Crystal & Method & Remark & Result \\
\hline
single Sn adatom at a close-packed step of fcc Co(100) & transition-state theory on r2SCAN+rVV10 with RPBE's prefactor & this method missed its lab check on barriers & hop frequency per pathway along the bottom of the step at 25 °C 1.6e+08 s⁻¹; hop frequency per pathway along the bottom of the step at 100 °C 1e+09 s⁻¹; hop frequency per pathway along the bottom of the step at 250 °C 8.5e+09 s⁻¹; hop frequency per pathway along the bottom of the step at 400 °C 2.7e+10 s⁻¹ \\
adsorbed Zr monomer at a type-B step (triangular microfacet) on Hf(0001) & transition-state theory on PBEsol & the same calculation in r2SCAN+rVV10 missed its lab check on barriers; the saddle is unconfirmed & hop frequency per pathway along the bottom of the step at 25 °C 1.1e+10 s⁻¹; hop frequency per pathway along the bottom of the step at 100 °C 3e+10 s⁻¹ \\
isolated Nb adatom at the A step of stepped Ir(111) (square microfacet) & transition-state theory on PBEsol with r2SCAN+rVV10's prefactor & the same calculation in r2SCAN+rVV10 missed its lab check on barriers & hop frequency per pathway along the bottom of the step at 25 °C 0.00027 s⁻¹; hop frequency per pathway along the bottom of the step at 100 °C 0.48 s⁻¹; hop frequency per pathway along the bottom of the step at 250 °C 2500 s⁻¹; hop frequency per pathway along the bottom of the step at 400 °C 280000 s⁻¹ \\
single Rh adatom at a close-packed step of Nb(110) & transition-state theory on r2SCAN+rVV10 with PBEsol's prefactor & this method missed its lab check on barriers; the program warned about an electronic state; the slab's magnetism may be an artefact & hop frequency per pathway along the bottom of the step at 25 °C 37000 s⁻¹; hop frequency per pathway along the bottom of the step at 100 °C 1.3e+06 s⁻¹; hop frequency per pathway along the bottom of the step at 250 °C 8e+07 s⁻¹; hop frequency per pathway along the bottom of the step at 400 °C 7.7e+08 s⁻¹ \\
adsorbed Mg monomer at a type-B step (triangular microfacet) on Zn(0001) & transition-state theory on PBEsol with r2SCAN+rVV10's prefactor & the same calculation in r2SCAN+rVV10 missed its lab check on barriers & hop frequency per pathway along the bottom of the step at 25 °C 5.1e+09 s⁻¹; hop frequency per pathway along the bottom of the step at 100 °C 1.8e+10 s⁻¹; hop frequency per pathway along the bottom of the step at 250 °C 8.1e+10 s⁻¹ \\
isolated Al adatom at the A step of stepped Re(0001) (square microfacet) & transition-state theory on RPBE with r2SCAN+rVV10's prefactor & the same calculation in r2SCAN+rVV10 missed its lab check on barriers & hop frequency per pathway along the bottom of the step at 25 °C 940 s⁻¹; hop frequency per pathway along the bottom of the step at 100 °C 89000 s⁻¹; hop frequency per pathway along the bottom of the step at 250 °C 1.6e+07 s⁻¹; hop frequency per pathway along the bottom of the step at 400 °C 2.9e+08 s⁻¹ \\
single Zr adatom at a close-packed step of Ag(100) & transition-state theory on PBEsol with r2SCAN+rVV10's prefactor & the same calculation in r2SCAN+rVV10 missed its lab check on barriers; the adatom is metastable, as it's lower once it enters or rearranges the surface; functionals disagree on its spin & hop frequency per pathway along the bottom of the step at 25 °C 59000 s⁻¹; hop frequency per pathway along the bottom of the step at 100 °C 2e+06 s⁻¹; hop frequency per pathway along the bottom of the step at 250 °C 1.1e+08 s⁻¹; hop frequency per pathway along the bottom of the step at 400 °C 1e+09 s⁻¹ \\
single Fe adatom at a close-packed step of V(110) & transition-state theory on RPBE with PBEsol's prefactor & the same calculation in r2SCAN+rVV10 missed its lab check on barriers; the adatom is metastable, as it's lower once it enters or rearranges the surface; functionals disagree on its spin & hop frequency per pathway along the bottom of the step at 25 °C 1.3e+08 s⁻¹; hop frequency per pathway along the bottom of the step at 100 °C 1.1e+09 s⁻¹; hop frequency per pathway along the bottom of the step at 250 °C 1.2e+10 s⁻¹; hop frequency per pathway along the bottom of the step at 400 °C 4.4e+10 s⁻¹ \\
single Ru adatom at an A step (with a square microfacet), with Mn in every third site of its edge, of Ru(0001) & transition-state theory on r2SCAN+rVV10 with PBEsol's prefactor & this method missed its lab check on barriers; the added element's arrangement is assumed & hop frequency per pathway along the bottom of the step at 25 °C 2.5e-09 s⁻¹; hop frequency per pathway along the bottom of the step at 100 °C 4.7e-05 s⁻¹; hop frequency per pathway along the bottom of the step at 250 °C 3.6 s⁻¹; hop frequency per pathway along the bottom of the step at 400 °C 1800 s⁻¹ \\
a single Nb adatom at a B step (with a triangular microfacet) of Cu(111) & transition-state theory on r2SCAN+rVV10 & this method missed its lab check on barriers; the adatom is metastable, as it's lower once it enters or rearranges the surface; functionals disagree on its spin & hop frequency per pathway along the bottom of the step at 25 °C 1e+09 s⁻¹; hop frequency per pathway along the bottom of the step at 100 °C 4.6e+09 s⁻¹; hop frequency per pathway along the bottom of the step at 250 °C 2.6e+10 s⁻¹; hop frequency per pathway along the bottom of the step at 400 °C 6.8e+10 s⁻¹ \\
adsorbed Au monomer at a type-B step (triangular microfacet) on Rh(111) & transition-state theory on RPBE with PBEsol's prefactor & the same calculation in r2SCAN+rVV10 missed its lab check on barriers & hop frequency per pathway along the bottom of the step at 25 °C 100000 s⁻¹; hop frequency per pathway along the bottom of the step at 100 °C 2.9e+06 s⁻¹; hop frequency per pathway along the bottom of the step at 250 °C 1.3e+08 s⁻¹; hop frequency per pathway along the bottom of the step at 400 °C 1.1e+09 s⁻¹ \\
isolated Mn adatom at the A step of stepped Pt(111) (square microfacet) & transition-state theory on PBEsol & the same calculation in r2SCAN+rVV10 missed its lab check on barriers & hop frequency per pathway along the bottom of the step at 25 °C 110 s⁻¹; hop frequency per pathway along the bottom of the step at 100 °C 15000 s⁻¹; hop frequency per pathway along the bottom of the step at 250 °C 4.2e+06 s⁻¹; hop frequency per pathway along the bottom of the step at 400 °C 9.6e+07 s⁻¹ \\
adsorbed Ti monomer at a type-B step (triangular microfacet) on Os(0001) & transition-state theory on PBEsol with r2SCAN+rVV10's prefactor & the same calculation in r2SCAN+rVV10 missed its lab check on barriers & hop frequency per pathway along the bottom of the step at 25 °C 4.3e+06 s⁻¹; hop frequency per pathway along the bottom of the step at 100 °C 6.2e+07 s⁻¹; hop frequency per pathway along the bottom of the step at 250 °C 1.3e+09 s⁻¹; hop frequency per pathway along the bottom of the step at 400 °C 7.2e+09 s⁻¹ \\